Calculated properties

1. BaHfCCl (R3m, No. 160): DFT (PBEsol) (remark: doubtful: it includes the strain energy of another functional's geometry) formation energy from the elements -0.85 eV per atom
2. BaSi2 (P6/mmm), (11-20) surface, 8.2 Å film: DFT (PBEsol) surface energy σ 0.53 J/m²